Q: What does HSE06-D3(BJ)//r2SCAN+rVV10 give for the reaction O-H* + HfI4 → O-HfI3* + HI at a full inhibitor layer of trimethoxy(propyl)silane (bound by Si(nPr)(OMe)3 + H* → SiC5H13O2* + CH4O; 2.5 per nm²) on amorphous HfO2 film surface with an areal OH density of 6.7/nm² (1.19 nm² supercell) (remark: not checked against measurements; an unconfirmed saddle; one patch of a glass that a learned potential made)?
A: The transition-state energy (relative to the separated reactants) is -0.17 eV, the activation barrier (from the adsorbed state) is 0.61 eV and the shift of the transition-state energy by the inhibitor (inhibited less uninhibited surface, each at its best site) is 2.44 eV.

Q: What does RPBE give for the vacancy–zinc complex (VCo–ZnCo) in fluorite-type cobalt disilicide (in the lowest-lying minimum on its diffusion path) (remark: not checked against measurements)?
A: The relaxation volume is 2.8 Å³.